First-principles data

ordered MoTe0.25Se0.5S1.25, two-dimensional (2D) nanosheet; WC (remark: doubtful); ionization energy 5.39 eV
(11-20)-oriented LaOH surface (R-3m), 4.0 Å film; HSE06; ionization energy 5.23 eV
(001)-oriented ordered Cd0.5Zn0.5GeO3 surface (C2/c), 10.6 Å film; BLYP; ionization energy 6.49 eV
(010)-oriented BeZnTe2 surface (Pmc2_1), 14.3 Å film; HSE03; ionization energy 5.45 eV